When the (100) surface of YScSb in P4/nmm (8.6 Å film) is calculated with PBEsol, the work function φ is 3.5 eV.
We ran BEEF-vdW on the (11-20) face of AuLuSi in P-6m2, hexagonal (4.3-Å-thick slab) and found that its work function φ is 4.4 eV.
We ran LDA on the (001) face of PtPu in Cmcm, orthorhombic (17.0-Å-thick slab) and found that its work function φ is 3.7 eV.
We ran PBEsol on the (010) surface of Ag2In in Pnma (8.4 Å film) and found that its work function φ is 4.3 eV.
When the (100) face of As2BaIrMn in I-4m2, tetragonal (5.9-Å-thick slab) is calculated with PBEsol (remark: not the ground state), the work function φ is 3.2 eV.
When a (010) slab of Ni2Pt (around 11 Å in thickness) is calculated with BLYP, the work function φ is 5.0 eV.
When the (11-20) face of AlMo2N4W in P3m1, trigonal (7.4-Å-thick slab) is calculated with TM, the work function φ is 3.9 eV.
We ran r2SCAN on the (11-20) face of Fe3MnNi in R3m, rhombohedral (4.8-Å-thick slab) (remark: doubtful) and found that its work function φ is 4.1 eV.